Relaxed structures from a DFT study of N on O's site in amorphous In-Ga-Zn oxide (In:Ga:Zn = 3:1:1)

They can include metastable forms and reference structures, such as a clean host or a free molecule. Learned potentials proposed many of the starting structures, and made any amorphous part.

A periodic cell (Ga14In42NO97Zn14, charge +1), relaxed in r2SCAN:
168
Lattice="12.9744 0 0 0 12.9744 0 0 0 12.9744" pbc="T T T"
Ga 11.976 4.268 0.101
O 3.036 7.891 0.142
O 1.578 0.795 0.354
In 3.344 1.933 0.582
O 10.085 4.23 0.606
In 1.305 6.753 0.562
O 4.588 0.324 0.681
O 11.904 2.441 0.715
O 5.124 3.217 0.694
O 8.03 1.528 0.763
In 10.51 11.764 0.774
O 12.373 10.676 1.07
O 0.238 5.054 1.212
O 5.898 7.454 1.213
In 1.026 12.027 1.218
Zn 5.047 5.17 1.273
In 9.929 2.22 1.379
In 6.33 9.626 1.453
O 2.482 10.641 1.47
O 11.295 7.573 1.626
Zn 8.993 5.448 1.656
O 6.954 5.041 1.795
In 6.924 2.933 1.856
O 3.28 5.755 1.867
Zn 3.979 7.599 1.859
O 9.542 10.462 2.122
O 10.307 0.277 2.273
O 6.809 11.567 2.272
O 2.757 2.331 2.513
Zn 12.109 6.063 2.537
O 0.87 7.471 2.513
In 12.558 9.115 2.501
In 5.343 12.91 2.511
O 4.431 9.251 2.729
O 8.81 3.127 2.928
Zn 6.914 6.812 2.954
In 2.615 4.253 3.146
O 8.914 6.662 3.122
O 0.476 12.708 3.144
In 8.647 12.021 3.238
O 5.88 1.767 3.253
O 7.142 8.876 3.258
Ga 3.088 10.454 3.271
O 3.603 12.306 3.499
In 9.244 8.85 3.551
Zn 11.665 0.426 3.688
O 11.245 4.924 3.791
In 2.094 0.879 3.892
O 1.271 10.021 3.86
O 11.313 8.856 4.106
Zn 1.492 6.843 4.216
O 4.405 4.177 4.318
N 1.123 4.964 4.465
Zn 5.302 8.702 4.46
O 8.372 0.509 4.698
Ga 5.125 2.537 4.731
O 6.042 6.811 4.739
O 8.988 10.637 4.847
O 11.146 1.924 4.867
In 9.076 2.47 4.874
In 12.457 3.62 4.894
In 9.793 5.898 4.88
O 3.265 7.32 4.95
Ga 0.401 11.347 4.923
O 1.008 2.218 4.962
O 11.644 11.951 4.989
O 3.786 10.167 5.159
O 3.738 1.503 5.365
Zn 4.128 12.457 5.493
O 9.167 7.803 5.57
O 1.737 12.421 5.637
In 4.426 5.755 5.701
O 8.675 4.391 5.803
Zn 7.376 10.616 5.824
O 6.554 2.565 5.923
O 1.596 4.841 5.901
O 0.613 7.487 5.941
In 2.149 8.969 5.865
O 5.977 11.996 5.921
In 11.65 8.323 6.038
O 6.269 9.108 6.314
In 7.34 7.318 6.425
O 0.381 10.103 6.397
In 10.263 11.338 6.428
In 2.334 2.831 6.462
In 7.381 0.546 6.572
O 11.217 6.266 6.555
Ga 7.176 4.059 6.818
In 11.466 1.427 7.039
O 12.287 3.371 7.049
Zn 0.26 5.859 6.994
O 9.282 1.78 7.089
O 3.76 4.253 7.133
O 6.127 5.593 7.142
In 4.807 10.326 7.189
O 8.379 11.68 7.309
Ga 1.959 12.653 7.448
O 10.873 9.587 7.523
O 3.765 12.179 7.524
O 3.247 9.037 7.636
O 1.595 1.432 7.792
O 11.504 12.44 7.816
O 8.235 6.76 8.272
In 10.248 6.202 8.412
In 12.802 10.281 8.392
O 6.641 0.797 8.534
O 7.355 3.555 8.601
Ga 3.457 4.814 8.826
O 12.791 5.673 8.859
O 1.356 11.62 8.867
O 4.218 1.782 9.073
O 5.798 10.732 9.051
In 9.239 2.434 9.159
In 12.355 3.679 9.196
Ga 2.598 8.375 9.162
O 11.411 1.815 9.251
Ga 5.896 2.533 9.308
O 3.251 6.595 9.274
O 0.788 8.576 9.34
In 7.753 11.831 9.299
In 4.863 12.771 9.268
O 1.936 3.868 9.425
O 10.252 4.4 9.446
In 6.688 5.773 9.351
Zn 10.086 9.285 9.376
Zn 2.383 1.925 9.55
O 5.005 4.387 9.791
O 10.868 7.615 9.774
O 9.108 0.317 9.926
In 11.129 12.776 9.985
O 8.469 10.014 10.098
O 11.575 10.667 10.065
O 1.084 0.894 10.544
In 12.786 6.986 10.477
O 5.906 7.469 10.59
O 3.558 8.987 10.648
Ga 1.814 12.192 10.587
In 5.841 9.55 10.805
O 3.617 12.173 10.834
O 6.517 12.483 10.983
O 6.192 2.371 11.135
O 7.568 5.309 11.139
O 9.177 2.629 11.254
Ga 1.744 4.184 11.262
In 3.838 6.9 11.334
O 0.001 3.532 11.45
In 9.476 4.713 11.534
O 1.746 5.977 11.567
In 7.893 0.977 11.744
Ga 5.084 3.718 11.772
O 3.159 3.185 11.865
O 11.432 5.825 11.934
In 12.373 10.04 11.913
Ga 8.795 10.084 11.945
O 1.283 10.998 11.901
O 11.725 12.673 12.074
In 12.928 1.44 12.211
Zn 5.073 12.243 12.222
O 5.024 5.52 12.302
O 12.963 8.068 12.306
O 10.414 9.228 12.297
In 6.995 6.874 12.448
O 8.934 11.841 12.433
O 7.329 9.126 12.491
In 2.991 9.906 12.545
O 5.039 10.314 12.683
Ga 10.713 7.436 12.87
O 9.023 6.644 12.966

A periodic cell (Ga14In42NO97Zn14, charge +1), relaxed in HSE06:
168
Lattice="12.9744 0 0 0 12.9744 0 0 0 12.9744" pbc="T T T"
O 8.994 6.674 0.021
Ga 11.959 4.271 0.074
O 3.009 7.877 0.155
O 1.552 0.8 0.386
In 1.238 6.789 0.534
In 3.328 1.931 0.6
O 10.072 4.235 0.585
O 4.565 0.323 0.677
O 8.041 1.557 0.735
O 11.877 2.443 0.674
O 5.128 3.2 0.698
In 10.505 11.757 0.792
O 12.373 10.675 1.076
O 0.208 5.076 1.176
O 5.909 7.457 1.195
In 1.023 12.028 1.24
Zn 5.071 5.159 1.263
In 9.929 2.219 1.371
In 6.321 9.625 1.445
O 2.477 10.651 1.475
Zn 8.965 5.451 1.644
O 11.344 7.567 1.585
O 6.956 5.016 1.836
In 6.927 2.918 1.858
O 3.333 5.734 1.912
Zn 3.977 7.585 1.857
O 9.558 10.468 2.16
O 10.304 0.275 2.272
O 6.801 11.568 2.276
O 2.757 2.331 2.525
Zn 12.101 6.046 2.535
O 0.88 7.48 2.504
In 12.551 9.106 2.511
In 5.33 12.901 2.492
O 4.427 9.25 2.722
O 8.816 3.09 2.922
Zn 6.927 6.818 2.954
O 8.932 6.667 3.124
O 5.884 1.746 3.244
In 2.655 4.247 3.168
O 7.144 8.882 3.238
O 0.491 12.714 3.153
Ga 3.085 10.447 3.275
In 8.637 12.009 3.252
O 3.614 12.298 3.506
In 9.229 8.855 3.578
Zn 11.661 0.398 3.7
O 11.262 4.936 3.837
In 2.101 0.877 3.902
O 1.27 10.019 3.858
O 11.302 8.804 4.101
Zn 1.483 6.822 4.212
O 4.425 4.156 4.344
N 1.139 4.934 4.456
Zn 5.318 8.727 4.454
O 8.384 0.5 4.71
Ga 5.142 2.513 4.73
O 6.03 6.833 4.734
O 11.149 1.915 4.877
In 9.088 2.458 4.863
In 12.472 3.603 4.898
In 9.788 5.901 4.885
O 8.986 10.639 4.867
Ga 0.425 11.336 4.936
O 1.021 2.211 4.972
O 3.245 7.29 4.98
O 11.66 11.906 4.985
O 3.788 10.145 5.164
O 3.746 1.499 5.362
Zn 4.137 12.449 5.499
O 9.131 7.784 5.57
O 1.748 12.423 5.641
In 4.442 5.75 5.69
O 8.675 4.376 5.777
O 6.562 2.547 5.923
O 1.534 4.811 5.888
O 0.607 7.486 5.933
In 2.169 8.94 5.881
Zn 7.391 10.623 5.879
In 11.665 8.326 6.034
O 5.984 11.998 5.951
O 6.272 9.114 6.332
In 7.314 7.315 6.42
O 0.43 10.097 6.408
In 10.275 11.348 6.431
In 2.347 2.834 6.453
In 7.392 0.544 6.58
O 11.192 6.297 6.579
Ga 7.188 4.045 6.808
Zn 0.235 5.862 6.995
In 11.433 1.451 7.05
O 9.271 1.797 7.095
O 12.261 3.369 7.051
O 3.722 4.287 7.124
O 6.13 5.573 7.115
In 4.81 10.32 7.202
O 8.399 11.696 7.329
Ga 1.973 12.662 7.449
O 10.913 9.608 7.498
O 3.77 12.161 7.531
O 3.264 9.026 7.649
O 1.641 1.442 7.788
O 11.478 12.478 7.806
O 8.193 6.756 8.261
In 10.191 6.213 8.402
In 12.842 10.262 8.392
O 6.649 0.789 8.535
O 7.354 3.551 8.591
Ga 3.458 4.817 8.83
O 12.835 5.652 8.876
O 1.344 11.644 8.864
O 4.24 1.778 9.083
O 5.8 10.729 9.07
In 9.235 2.439 9.153
In 12.324 3.691 9.194
Ga 2.613 8.356 9.171
O 11.401 1.826 9.262
Ga 5.903 2.54 9.312
In 6.664 5.776 9.347
O 3.262 6.589 9.302
O 0.802 8.556 9.306
In 7.754 11.842 9.313
In 4.873 12.775 9.253
O 1.965 3.866 9.448
O 10.242 4.416 9.427
Zn 10.123 9.314 9.36
Zn 2.397 1.931 9.552
O 10.872 7.62 9.716
O 5.014 4.391 9.777
O 9.111 0.324 9.938
In 11.122 12.777 9.975
O 8.52 10.053 10.082
O 11.615 10.678 10.05
In 12.762 6.998 10.446
O 1.116 0.896 10.57
O 5.881 7.478 10.595
Ga 1.821 12.187 10.586
O 3.541 8.972 10.672
In 5.781 9.547 10.812
O 3.625 12.175 10.803
O 6.525 12.508 10.991
O 6.196 2.395 11.135
O 7.607 5.386 11.107
O 9.143 2.655 11.222
Ga 1.736 4.185 11.269
O 12.968 3.533 11.443
In 3.821 6.884 11.361
In 9.467 4.714 11.521
O 1.751 5.97 11.587
In 7.884 1.002 11.731
Ga 5.063 3.705 11.785
O 3.148 3.189 11.896
O 11.396 5.844 11.912
Ga 8.795 10.093 11.927
In 12.368 10.059 11.916
O 1.292 10.989 11.896
O 11.725 12.672 12.057
In 12.929 1.431 12.207
O 0.01 8.092 12.243
Zn 5.055 12.247 12.206
O 5.036 5.509 12.29
O 10.414 9.224 12.276
In 6.995 6.913 12.422
O 7.309 9.158 12.461
O 8.95 11.83 12.453
In 2.972 9.886 12.569
O 5.011 10.316 12.684
Ga 10.681 7.438 12.866

A periodic cell (Ga14In42O98Zn14), relaxed in r2SCAN:
168
Lattice="12.9744 0 0 0 12.9744 0 0 0 12.9744" pbc="T T T"
Ga 11.887 4.135 0.013
Ga 10.618 7.983 0.02
O 2.957 7.81 0.196
O 1.51 0.733 0.448
O 9.959 4.209 0.505
O 4.493 0.359 0.579
In 3.199 1.974 0.553
O 7.93 1.661 0.73
O 11.784 2.354 0.718
O 2.141 3.946 0.679
O 5.112 3.241 0.76
In 1.607 6.18 0.842
In 10.449 11.718 0.786
O 5.969 7.493 1.048
Zn 5.174 5.304 1.094
O 12.706 5.313 1.079
O 12.374 10.665 1.109
In 1.029 11.959 1.288
In 9.836 2.199 1.385
In 6.387 9.722 1.414
Zn 9.029 5.521 1.522
O 2.484 10.58 1.551
O 7.019 5.1 1.752
Zn 4.081 7.701 1.83
O 11.055 7.956 1.793
In 6.903 3.005 1.951
O 3.516 5.887 2.03
O 9.366 10.498 2.085
O 10.274 0.257 2.294
O 6.699 11.649 2.283
In 5.213 0.05 2.421
Zn 11.858 6.298 2.449
O 0.786 7.31 2.529
In 12.698 9.116 2.56
O 3.16 1.978 2.657
O 4.543 9.321 2.682
In 2.901 4.022 2.787
Zn 6.972 6.834 2.891
O 8.838 3.138 2.979
O 8.977 6.633 3.059
O 7.206 8.864 3.171
In 8.549 12.04 3.245
O 0.482 12.627 3.19
O 6.006 1.7 3.341
Ga 3.153 10.408 3.344
In 9.338 8.869 3.5
O 3.674 12.226 3.614
Zn 11.66 0.392 3.695
O 11.387 5.135 3.895
O 1.316 9.935 3.891
In 2.12 0.742 3.958
O 1.404 4.641 4.042
O 4.512 4.116 4.227
Zn 1.406 6.531 4.202
O 11.387 8.947 4.179
Zn 5.445 8.788 4.396
In 12.622 3.638 4.553
O 5.993 6.857 4.626
O 8.463 0.515 4.724
Ga 5.09 2.464 4.739
O 11.252 1.994 4.848
O 8.997 10.65 4.833
O 0.943 2.065 4.924
In 9.176 2.472 4.907
In 9.742 5.896 4.88
O 3.126 7.176 4.871
Ga 0.39 11.236 4.939
O 11.663 11.885 4.946
O 3.799 9.962 5.152
O 3.684 1.524 5.476
In 4.39 5.713 5.542
O 9.062 7.8 5.494
Zn 4.234 12.569 5.555
O 1.693 12.313 5.67
O 8.606 4.393 5.755
In 2.124 8.743 5.83
O 0.549 7.154 5.931
Zn 7.433 10.584 5.881
O 6.012 11.972 5.936
O 6.479 2.514 5.979
In 11.672 8.271 6.06
O 6.272 9.114 6.312
In 7.249 7.272 6.351
O 0.376 9.89 6.369
In 10.298 11.427 6.408
In 7.394 0.56 6.52
In 2.077 2.83 6.479
O 11.015 6.315 6.632
O 12.843 3.66 6.738
Ga 7.123 4.048 6.775
In 11.788 1.652 7.018
O 9.423 1.829 7.014
O 3.092 4.569 6.965
O 5.988 5.523 6.992
Zn 12.911 5.623 7.003
In 4.732 10.273 7.142
O 8.417 11.721 7.276
O 10.868 9.628 7.486
O 3.737 12.158 7.473
Ga 1.924 12.625 7.456
O 3.153 9.001 7.638
O 11.625 12.594 7.704
O 1.424 1.376 7.809
O 8.013 6.771 8.248
In 12.822 10.202 8.365
O 6.646 0.807 8.48
In 10.035 6.281 8.463
O 7.308 3.568 8.555
Ga 3.203 4.842 8.798
O 1.392 11.508 8.837
O 4.141 1.779 8.888
O 12.706 5.704 8.901
In 9.221 2.427 9.036
O 5.751 10.739 8.987
O 11.515 2.004 9.14
Ga 5.782 2.602 9.206
Ga 2.509 8.362 9.185
In 7.729 11.921 9.226
In 4.848 12.802 9.18
O 10.074 4.394 9.253
In 6.516 5.76 9.343
O 3.177 6.618 9.301
Zn 10.083 9.382 9.338
O 0.71 8.559 9.444
O 4.895 4.389 9.499
Zn 2.329 1.955 9.642
O 1.85 3.878 9.628
In 12.257 3.883 9.725
O 9.194 0.327 9.821
O 10.706 7.66 9.82
In 11.244 12.882 9.833
O 8.484 10.155 10.036
O 11.572 10.74 9.953
O 0.988 0.751 10.523
In 12.644 6.952 10.552
O 5.827 7.513 10.612
Ga 1.827 12.11 10.554
O 3.469 8.99 10.675
O 3.625 12.182 10.739
In 5.663 9.6 10.751
O 6.503 12.506 10.93
O 6.218 2.41 11.012
O 9.185 2.601 11.143
O 7.555 5.443 11.115
In 9.409 4.67 11.423
O 11.483 5.191 11.42
In 3.731 6.873 11.351
O 3.315 2.784 11.552
O 0.178 3.284 11.628
In 7.889 1.02 11.713
Ga 1.904 4.057 11.66
O 1.678 5.928 11.658
Ga 5.051 3.548 11.83
In 12.311 10.219 11.85
Ga 8.638 10.435 11.851
O 1.306 10.944 11.91
O 11.686 12.548 12.022
O 4.86 5.363 12.142
O 12.372 8.126 12.247
Zn 5.031 12.273 12.153
In 12.893 1.293 12.276
In 7.153 7.104 12.315
O 7.306 9.303 12.407
O 10.267 9.75 12.421
O 8.792 12.121 12.519
In 2.949 9.822 12.631
O 4.971 10.345 12.664
O 9.205 6.825 12.84
